DFT results

RPBE//rev-vdW-DF2 predicts that H2* → 2 H* on hfac-precovered Rh(211) (2.2 hfac nm⁻²) (1.78 nm² cell, hfac: hexafluoroacetylacetonate) (remark: not checked against measurements; it may split as it lands; the layer rearranges into a lower form than its reference; the search may have missed a lower arrangement of the layer) has a reaction energy (each species adsorbed separately) of -0.68 eV.
optB88-vdW//rev-vdW-DF2 predicts that the loss of one H atom from adsorbed CHCHCCH(O)CH2CH2CC to the Ir(100) surface, leaving CCHCCH(O)CH2CH2CC* and H* (remark: not checked against measurements) has a reaction energy (each species adsorbed separately) of 0.38 eV.